First-principles data

methylated amorphous SiO2 (a model of SiOCH), with 2.8 Si-CH3 and 1.4 OH per nm², reaction O-H* + APTES → O-Si(OEt)2(C3H8N)* + EtOH (APTES = (3-aminopropyl)triethoxysilane), 1.45 nm² cell, gas at 10 Pa; transition-state theory on rev-vdW-DF2//r2SCAN+rVV10 (remark: this method missed its lab check on sticking probabilities; one patch of a glass that a learned potential made; the slab may have a lower form); log10(r_net / s⁻¹) per site at 150 °C, competing reactions neglected -4.5; log10(r_net / s⁻¹) per site at 250 °C, competing reactions neglected -4.8; log10(r_net / s⁻¹) per site at 350 °C, competing reactions neglected -4.9; log10(r_net / s⁻¹) per site at 450 °C, competing reactions neglected -5.0
clean ruthenium (0001) surface, reaction HfCl4 → HfCl3* + Cl* at a full inhibitor layer of pyridine (bound by pyridine → pyridine*; 2.5 per nm²), less one molecule per cell,, 1.57 nm² cell, gas at 10 Pa; transition-state theory on optB88-vdW//r2SCAN+rVV10 (remark: not checked against measurements; an unconfirmed saddle; the inhibitors move aside, over an unknown barrier; the product can fall back, so it assumes a further step that takes 1 s; with estimated vibrations); log10(r_net / s⁻¹) per site at 150 °C, competing reactions neglected 0.2; log10(r_net / s⁻¹) per site at 250 °C, competing reactions neglected 0.3; log10(r_net / s⁻¹) per site at 350 °C, competing reactions neglected 0.3
amorphous Si3N4 with 4.3 NH2 and 4.3 NH per nm², reaction [C2H3O2]* + Ru(dmbd)(CO)3 → [C2H3O2]Ru(dmbd)(CO)2* + CO (Ru(dmbd)(CO)3 = tricarbonyl(2,3-dimethylbutadiene)ruthenium) at a full inhibitor layer of acetic acid (bound by AcOH + NH2* → C2H3O2* + NH3; 4.3 per nm²), less one molecule per cell,, 1.16 nm² cell, gas at 10 Pa; transition-state theory on rev-vdW-DF2//r2SCAN+rVV10 (remark: not checked against measurements; an unconfirmed saddle; its edge-sharing tetrahedra may be unusually reactive; one patch of a glass that a learned potential made; the slab has a lower form; with estimated vibrations); log10(r_net / s⁻¹) per site at 150 °C, competing reactions neglected -17.6; log10(r_net / s⁻¹) per site at 250 °C, competing reactions neglected -14.8; log10(r_net / s⁻¹) per site at 350 °C, competing reactions neglected -12.9
amorphous Al2O3 with 7.2 OH per nm², reaction [C2H3O2]* + Mo(CO)6 → [C2H3O2]Mo(CO)5* + CO at a full inhibitor layer of acetic acid (bound by AcOH + OH* → C2H3O2* + H2O; 5.4 per nm²), 1.11 nm² cell, gas at 10 Pa; transition-state theory on rev-vdW-DF2//r2SCAN+rVV10 (remark: not checked against measurements; one patch of a glass that a learned potential made; the reference layer relaxed to a lower form; the slab has a lower form; with estimated vibrations); log10(r_net / s⁻¹) per site at 150 °C, competing reactions neglected -11.2; log10(r_net / s⁻¹) per site at 250 °C, competing reactions neglected -9.0; log10(r_net / s⁻¹) per site at 350 °C, competing reactions neglected -7.4
clean tungsten (110) surface, reaction Zr(NMe2)4 → Zr(NMe2)3* + NMe2* (Zr(NMe2)4 = tetrakis(dimethylamido)zirconium) at a full inhibitor layer of bis(dimethylamino)dimethylsilane (bound by SiMe2(NMe2)2 → SiC4H12N* + C2H6N*; 1.3 per nm²), 1.48 nm² cell, gas at 10 Pa; transition-state theory on r2SCAN+rVV10 (remark: not checked against measurements; a product has no bond to the surface, and might desorb; includes a rearrangement of the surface; the inhibitors move aside, over an unknown barrier; with estimated vibrations); log10(r_net / s⁻¹) per site at 150 °C, competing reactions neglected -18.4; log10(r_net / s⁻¹) per site at 250 °C, competing reactions neglected -16.2; log10(r_net / s⁻¹) per site at 350 °C, competing reactions neglected -14.7